Simulation summary

With PET-OMAD-S+D3(BJ) (machine-learned potential), we obtain for rhombohedral CaTl2O2 (R-3m, no. 166) a lowest optical phonon at the zone centre (negative if imaginary) of 38.71 cm⁻¹, a mean lattice thermal conductivity at 300 K of 3.650 W/(m K), a lattice thermal conductivity across the c axis at 300 K of 4.831 W/(m K), a lattice thermal conductivity along the c axis at 300 K of 1.290 W/(m K) and a mean lattice thermal conductivity at 300 K with a single isotope of each element of 3.674 W/(m K).

With r²SCAN+rVV10, we obtain for monoclinic La2AlInO6 (P2_1/c, no. 14) a mean electron mass of 0.64 m_e.

Calculations on tetragonal Mg2GeTe4 (I-42m, no. 121) with GGA-PBEsol yield a mean electron mass of 0.56 m_e.

Calculations on tetragonal Zr5TaAu2 (P-4m2, no. 115) with PET-OMat-S (machine-learned potential) (remark: without LO-TO splitting) yield a top optical phonon of 236 cm-1.

Calculations on cubic MgRh2Si (Fm-3m, no. 225) with PET-OMAD-S (machine-learned potential) (remark: without LO-TO splitting) yield a top optical phonon of 357 cm-1.

Calculations on AlB2-type NbB2 (P6/mmm, no. 191) with GGA-PBEsol yield a resistivity times mean free path, ρλ (along c) of 5.914 10⁻¹⁶ Ω m².

Calculations on orthorhombic ordered Ba0.75Sr0.25O2 (Immm, no. 71) with MACE-MPA-0+D3(BJ) (machine-learned potential) yield a volume of 16 Å³/atom.

With SevenNet-0 (machine-learned potential), we obtain for WRu2Ir (P4/mmm) a bulk modulus of 311 GPa.

Calculations on MgRh2B2 (I4/mmm) with HSE yield a density of states within about 0.2 eV of the Fermi level of 0.101 states/eV per atom.

With r²SCAN, we obtain for cubic Ca3PBr3 (Pm-3m, no. 221) a calculated band gap of 2.0 eV.

Calculations on monoclinic Bi2Sb2S2Te3Se (Cm, no. 8) with LDA yield a mean electron mass of 0.12 m_e.

Calculations on rhombohedral Y3ScO6 (R-3, no. 148) ([11-20] axis strained uniaxially by +1%) with r²SCAN yield a lattice constant c of 10.90 Å, a density of 4.783 g/cm³, a mean distance to the nearest neighbour of 2.152 Å, a shortest distance from Sc to its first shell of neighbours of 2.102 Å, a longest distance from Sc to its first shell of neighbours of 2.151 Å and a mean transverse strain of -0.318 %.